First-principles data

Crystal  Method  Remark  Result
Os in Cu at 500 K  r²SCAN  -  free energy of segregation to grain boundaries -0.167 eV; segregation energy at the deepest site -0.255 eV; volume added per dissolved atom 3.76 Å³
Zr(0001) deposited on Bi2Te2Se(0001), coincidence cell 2  r²SCAN+rVV10  this method failed a lab check: work of separation  work of separation 1.95 J/m²
Ba3Nb2O8(01-12)/ThOS(001) stack  r²SCAN+rVV10 with HSE06 band edges  -  valence offset (film less substrate) -2.16 eV; conduction offset (film less substrate) 2.18 eV
Fm-3m Pb(111) on Fm-3m MnO(100)  r²SCAN+rVV10  this method failed a lab check: work of separation  work of separation 0.714 J/m²
TaMoN(001) deposited on SrTiO3(100)  r²SCAN+rVV10  this method failed a lab check: work of separation  work of separation 1.79 J/m²
BeO(11-20)/RuTe2(100) stack  r²SCAN+rVV10 with HSE06 band edges  -  valence offset (film less substrate) -2.90 eV; conduction offset (film less substrate) 6.00 eV
NbFeSb(110)/Sr2In2O5(100) stack, coincidence cell 2  r²SCAN+rVV10 with HSE06 band edges  -  valence offset (film less substrate) 0.469 eV; conduction offset (film less substrate) -0.573 eV
Pt(110) deposited on CuInS2(110)  r²SCAN+rVV10  -  shortest distance across 2.28 Å; interface dipole 0.693 eV
ScRh3(100) deposited on RbF(100)  r²SCAN+rVV10  -  shortest distance across 2.21 Å; interface dipole 4.11 eV
CaCl2(010)/trigonal SiO2(01-11) stack  r²SCAN+rVV10 with HSE06 band edges  -  valence offset (film less substrate) 1.74 eV; conduction offset (film less substrate) 0.924 eV
Er2O2Se(01-11)/SrTiO3(100) stack  r²SCAN+rVV10 with HSE06 band edges  4f levels left out  valence offset (film less substrate) 1.88 eV; conduction offset (film less substrate) 1.51 eV
I41/amd ScVO4(101) on R-3m NaLuS2(10-14)  r²SCAN+rVV10 with HSE06 band edges  -  valence offset (film less substrate) -2.44 eV; conduction offset (film less substrate) -1.54 eV
PtSeTe/WTeS vdW heterojunction  HSE06 with r²SCAN's spin-orbit shift  -  calculated lower sheet's gap 1.65 eV; calculated upper sheet's gap 1.13 eV
SrF2(111)/Sb2TeSe2(0001) stack  r²SCAN+rVV10 with HSE06 band edges  -  valence offset (film less substrate) -4.12 eV; conduction offset (film less substrate) 4.45 eV
SrTiO3(100) deposited on trigonal La2O3(0001)  r²SCAN+rVV10  -  work of separation 1.52 J/m²; shortest distance across 1.86 Å; interface dipole 0.488 eV
TiSi(110) contact to TiO2(101) [I41/amd]  r²SCAN+rVV10 with HSE06 band edges  this method failed a lab check: a barrier's change between two metals on one substrate  electron barrier 0.195 eV; hole barrier 3.40 eV